Task: estimate the PET-OMat-S (machine-learned potential) result for neutral $\mathrm{Si_{Ta}}$ in TaSiC$_2$ [#186] (32-site supercell, all Δμ = 0 relative to the elemental phases).
Answer: defect formation energy 0.10 eV

Task: estimate the DFT (PBEsol) result for neutral $\mathrm{Hf_{i}}$ in t-HfO$_2$ (24-atom supercell at +2.25% equibiaxial strain parallel to (001), Hf-rich growth conditions) (remark: doubtful: it includes the strain energy of another functional's geometry).
Answer: defect formation energy 3.82 eV